Simulation summary

Crystal; Symmetry; Case; Theory; Remark; Result; measured
Ti3Si3C5; Cm; -; DFT-PBEsol; -; electronic density of states near the Fermi level (within about 0.4 eV) 0.250 states/eV per atom; -
Al3 Cu4 Pt1 Ru4; Cm, monoclinic; -; DFT-PBE; -; "unit cell dimension a 8.189 Å; b lattice parameter 4.773 Å; c lattice constant 8.496 Å; mass density 9.555 g cm⁻³; average nearest-neighbor distance 2.429 Å; β (conventional cell) 102.0 °"; -
Mo1 O6 W1; P21, monoclinic; +2% biaxial strain in the (001) plane; DFT-PBE; -; volume 14.7 A^3/atom; -
As1 Ga2 P1; Pmn21, orthorhombic; -1% biaxial strain in the (001) plane; DFT-PBEsol; doubtful; "average high-frequency dielectric constant 11.93; long-wavelength index of refraction (isotropic average) 3.454"; -
Ag1 Li1 N2 Pb1; P-4m2, tetragonal; -; DFT-PBEsol; -; incompressibility 85 GPa; -
Ge3 Hf3 N8; R-3m, rhombohedral; -; SevenNet-l3i5 (machine-learned potential); -; volume 11.9 A^3/atom; -
Ta3 W2; Fmmm, orthorhombic; -3% uniaxial strain along [100], other dimensions held; r2SCAN+D3(BJ); -; electronic density of states near the Fermi level (within about 0.2 eV) 0.790 states/eV per atom; -
LiAuRe2O8; I-4; -; DFT (r2SCAN); -; electron band mass 0.85 m_0; -
Co11 Ru1; Pmm2, orthorhombic; -1% biaxial strain in the (001) plane; DFT-PBE; -; magnetic moment 1.44 μB per atom; -
Hf1 S8 Zr3; P-43m, cubic; -; MACE-MPA-0 (machine-learned potential); -; lowest zone-centre optic mode frequency (negative when imaginary) 11.36 1/cm; -
NiSBr; -; sheet; DFT-PBE; -; work function Φ 5.27 eV; -
Ag1 H8 In1 K4; Cmmm, orthorhombic; -; DFT-PBE; -; electronic density of states near the Fermi level (within about 0.4 eV) 0.307 states/eV per atom; -
CsCrP2Te7; C2; -; DFT-PBE; -; computed energy band gap 0.26 eV; -
α-molybdenum disilicide; I4/mmm, tetragonal; +1.5% biaxial strain in the (110) plane; DFT-PBE; -; relative change in the (110) interplanar spacing -0.512 %; -
lutetium niobate (LuNbO4); P-4m2, tetragonal; at 16 GPa; HSE06@PBE; -; computed direct band gap 4.552 eV; -
c-boron phosphide; -; -4.5% uniaxial strain along [111]; DFT-PBEsol; -; "lowest zone-centre optic mode frequency (negative when imaginary) 821.5 1/cm; average high-frequency dielectric constant 9.410"; unstrained BP (zinc-blende, F-43m): electronic permittivity = 8.2